Computed values

AcVO4 (I41/amd, #141); DFT (r2SCAN); highest Γ-point phonon frequency without LO–TO splitting: 873 cm^-1; dominant Raman peak position (700–1400 cm⁻¹ window): 873 cm^-1; Raman scattering efficiency of the strongest peak in the 700–1400 cm⁻¹ range: 269.5 10⁻⁹ per cm and steradian; total Raman efficiency S_tot in the 700–1400 cm⁻¹ window without LO lines: 406.3 10⁻⁹ per cm and steradian; fraction of the full spectrum's integrated Raman intensity due to the strongest line from 700 to 1400 cm⁻¹: 32 %
YAlGe (Cmcm); linear response in r2SCAN; electron-phonon coupling constant: 0.29
CuScO2 (P2/c); DFT (r2SCAN); ρ: 4.78 g cm⁻³; energy relative to competing phases: 54 meV atom⁻¹; cohesive energy of the solid: 5.95 eV atom⁻¹
Hg2ZnI2Br4 (C222, #21); r2SCAN+rVV10; net magnetization: 0.00 μB per atom